TiCa2O4 [No. 62], Al on the Ti site (Al_Ti) by hybrid DFT (HSE06) (remark: further charges may be stable) -> (+1/0) level relative to the valence band maximum 0.78 eV, (+1/0) level's depth below the conduction band minimum 5.05 eV, (0/-1) level relative to the valence band maximum 1.32 eV, (0/-1) level's depth below the conduction band minimum 4.51 eV
Ti4Ag2O9 [No. 12], Ag antisite on the Ti site (Ag_Ti), 4i site at (0.3, 0, 0.61) by hybrid DFT (HSE06) -> (-2/-3) level relative to the valence band maximum 0.83 eV, (-2/-3) level's depth below the conduction band minimum 2.34 eV
CuSrSb [No. 194], interstitial Sr (Sr_i) by r2SCAN+rVV10 with HSE06 band edges (remark: further charges may be stable) -> (+2/+1) level relative to the valence band maximum 0.04 eV, (+2/+1) level's depth below the conduction band minimum 0.37 eV, (+1/0) level relative to the valence band maximum 0.30 eV, (+1/0) level's depth below the conduction band minimum 0.10 eV
yttrium selenide fluoride [No. 11], Zr on the Y site (Zr_Y), 2e site (0.54, 0.25, 0.37) by hybrid DFT (HSE06) -> (+1/0) level relative to the valence band maximum 2.11 eV, (+1/0) level's depth below the conduction band minimum 0.95 eV, (0/-1) level relative to the valence band maximum 2.84 eV, (0/-1) level's depth below the conduction band minimum 0.21 eV